Computed values

We ran r²SCAN+rVV10 on MoOF4 adsorbed on bare cubic TaN(100), distorted (1.54 nm² cell) (remark: a structure isn't fully relaxed; the ideal slab's distortion is peculiar to this cell) and found that its shortest adsorbate–surface O–Ta distance (O of the adsorbate, Ta of the surface) is 1.90 angstrom, its shortest adsorbate–surface F–Ta distance (F of the adsorbate, Ta of the surface) is 2.04 angstrom, its shortest adsorbate–surface Mo–N distance (Mo of the adsorbate, N of the surface) is 2.14 angstrom, its maximum fractional increase in the molecule's Mo-F bond length upon adsorption is 20 % and its net Bader charge on the adsorbed molecule is -1.96 e.